First-principles data

tetragonal Ti-Fe compound Ti4Fe (space group I4/m) was studied in LAK (remark: doubtful: it includes the strain energy of another functional's geometry), where its formation energy equals 0.06 eV/atom.
Within PET-OMat-S (machine-learned potential), rhombohedral Nb-Co-Ni-Ag compound NbCo3NiAg (space group R3m) (pressurized to 4 GPa) is found to have a volume of 12.5 Å³/atom.